The (100) surface of MgHgS2 (Pna21) (10.6 Å film) was studied in HSE06, where its mean NN distance equals 2.417 Å, its film thickness t from the outermost nuclear positions equals 8.766 Å and its shortest interatomic contact equals 2.341 Å.